We ran r2SCAN meta-GGA on the (10-10) surface of Sc6PtSe2 (P-62m) (12.9 Å film) and found that its surface energy per unit area is 0.70 J/m^2.
When a (100)-oriented tetragonal ordered Cd0.2Zn0.8O surface (I-4) (3.7 Å film) is calculated with r2SCAN+D4, the surface energy per unit area is 1.99 J/m^2.
When iron substituting for gallium in rhombohedral MnGa4 (R-3m) (1 in 24) is calculated with DFT (PBEsol), the near-Fermi-level density of states (DOS, window half-width ≈ 0.4 eV) is 0.374 states/eV per atom, the degree of spin polarisation around EF is -5.37 %, the net μ_spin per cell is 2.064 μB and the highest spin moment of any atom is 2.140 μB.
When a sheet of TaO2I (Cmcm) (2 layers) is calculated with rev-vdW-DF2, the electron band mass is 0.30 m0.
We ran rev-vdW-DF2 on a (0001) film of Mg2Sc3Pd4 (about 9 Å thick (on the ordered crystal's own axes), with Hf for the outermost Sc) and found that its near-Fermi-level density of states (DOS, window half-width ≈ 0.2 eV) is 0.831 states/eV per atom.
We ran TASK on monoclinic K2PbSeTe (P21/m) and found that its harmonic mean of the directional hole effective masses is 0.888 m0.
We ran GAM on a (11-20)-oriented trigonal Cs2PbF6 surface (P-3m1) (12.8 Å film) (remark: doubtful: it includes the strain energy of another functional's geometry) and found that its surface energy per unit area is 0.26 J/m^2.
When cubic perovskite rubidium calcium hydride is calculated with PET-OMat-S+D3(BJ) (machine-learned potential), the bulk modulus B0 is 26 GPa.
When a (110)-oriented tetragonal FeCoPt4Ni4 surface (P4mm) (5.6 Å film) is calculated with r2SCAN meta-GGA, the work function φ is 5.08 eV.
When AsSCl (P3m1) is calculated with HSE06+D3(BJ), the average volume per atom is 21.6 Å³/atom.
We ran MS0 on a (101)-oriented tetragonal PrFe2Si2 surface (I4/mmm) (7.3 Å film) (remark: doubtful) and found that its work function φ is 4.54 eV.
When monoclinic BiSb3SeTe5 (Cm) is calculated with r2SCAN+D3(BJ), the mean layer spacing is 10.26 Å.